DFT results

tetragonal V2Ag3 (space group I4/mmm, #139) / MACE-MPA-0 (machine-learned potential) / bulk modulus B 107 GPa